Si(111), with one H on each top Si atom, etch step (*Si)SiH2Cl + HF(g) + H2O(g) → *SiH + H2O(g) + SiH2ClF(g) (HF breaking the last Si-Si back bond, with H2O as the proton's relay), 1.15 nm² cell / HSE06-D3(BJ)//r²SCAN+rVV10 (remark: not checked against measurements) / E_coads (both molecules before reaction, negative when bound) -0.70 eV / ΣE(isolated products) − ΣE(isolated reactants) -0.77 eV / ΔE (separated reactants → adsorbed products) -1.27 eV / desorption energy E_des of both gas-phase products 0.50 eV